Calculated properties

Crystal  Symmetry  Case  Method  Remark  Surface energy [J m⁻²]
orthorhombic Sc4CS2(130) surface  Cmmm  -  r2SCAN  -  1.26
monoclinic HgSc2O4(001) surface  C2/m  -  r2SCAN  -  0.55
hexagonal KNi2Ga9(20-21) surface  P-62m  no spin  r2SCAN  -  0.75
orthorhombic Tc3Fe13(120) surface  Amm2  -  r2SCAN  -  2.67
orthorhombic Sc2SnO(110) surface  Pnma  -  r2SCAN  -  0.91
hexagonal YGa3(20-21) surface  P63/mmc  -  r2SCAN  -  1.03
monoclinic Sb3Te2S2(20-1) surface  C2/m  -  r2SCAN+rVV10  -  0.26
orthorhombic antiperovskite Ba3SiO(121) surface  -  -  r2SCAN  perhaps lowered by a distortion  0.49
orthorhombic Ca7SnN6(121) surface  Ibam  -  r2SCAN  -  1.10
columbite MgNb2O6(011) surface  -  -  r2SCAN  perhaps lowered by a distortion  1.11
tetragonal Th5BS4(110) surface  I4/m  -  r2SCAN  -  1.09
triclinic ordered Ba2GeTe2.5Se1.5(101) surface  P1  -  r2SCAN+rVV10  -  0.37